Simulation summary

| Formula | Space group | Functional | Result |
|---|---|---|---|
| Na2BiPuO6 | R3 | r2SCAN | in-plane (ab) hole effective mass 2.6 m_0; hole mass parallel to the c-axis 0.66 m_0 |
| AgI | #186 | r2SCAN+rVV10 | in-plane (ab) hole effective mass 2.0 m_0; hole mass parallel to the c-axis 1.4 m_0 |
| KGe | #142 | r2SCAN | in-plane (ab) hole effective mass 0.90 m_0; hole mass parallel to the c-axis 0.95 m_0 |
| YAuTe2 | Ima2 | r2SCAN+rVV10 | hole effective mass along a 0.21 m_0; effective mass of holes in the b direction 0.35 m_0; hole mass parallel to the c-axis 3.8 m_0 |
| C4H2CuN2O2 | #15 | r2SCAN+rVV10 | effective mass of holes in the b direction 9.4 m_0; hole effective mass at 2° from the c axis 12 m_0 |
| CsBeAs | C2/m | r2SCAN+rVV10 | effective mass of holes in the b direction 0.15 m_0; m_h at 6° to the (001) plane normal 17 m_0 |
| La2O6S | #121 | r2SCAN | in-plane (ab) hole effective mass 1.9 m_0 |
| Ba5GeSb2 | #62 | r2SCAN+rVV10 | hole effective mass along a 0.91 m_0; effective mass of holes in the b direction 1.0 m_0; hole mass parallel to the c-axis 2.6 m_0 |
| V2SrSiO8 | #147 | r2SCAN | in-plane (ab) hole effective mass 1.7 m_0; hole mass parallel to the c-axis 33 m_0 |
| Gd2TiO5 | Pnma | r2SCAN | effective mass of holes in the b direction 1.7 m_0; hole mass parallel to the c-axis 2.0 m_0 |
| C8H9F2N3O4 | #4 | r2SCAN+rVV10 | effective mass of holes in the b direction 2.6 m_0; m* of holes at 3° from the a-axis 6.5 m_0 |
| NiF3 | #10 | r2SCAN+U+rVV10 | hole effective mass along a 5.1 m_0; effective mass of holes in the b direction 5.1 m_0 |
| CrSbF4 | Pmn21 | r2SCAN+U | hole mass parallel to the c-axis 0.97 m_0; effective mass of holes in the b direction 1.4 m_0; hole effective mass along a 7.4 m_0 |
| MnCs4As2Cl12 | #166 | r2SCAN+U+rVV10 | in-plane (ab) hole effective mass 1.4 m_0; hole mass parallel to the c-axis 46 m_0 |
| RbKWS4 | P21/m | r2SCAN+rVV10 | effective mass of holes in the b direction 0.71 m_0; m* of holes at 3° from the a-axis 1.3 m_0; m_h at 3° to the (001) plane normal 29 m_0 |
| Rb3PrAc2S6 | C2/m | r2SCAN+rVV10 | effective mass of holes in the b direction 2.0 m_0; m_h at 26° to the (001) plane normal 2.2 m_0; effective hole mass 5° away from the [10−1] direction 4.0 m_0 |